DFT results

We ran r²SCAN+rVV10 on a (112)-oriented surface of ordered Ru$_{2}$ZnSn$_{0.5}$Ge$_{0.5}$ [P4/mmm] and found that its work function Φ is 4.7 eV.